compound	functional	bulk modulus [GPa]
brownmillerite Ca2FeAlO5	r²SCAN+U	142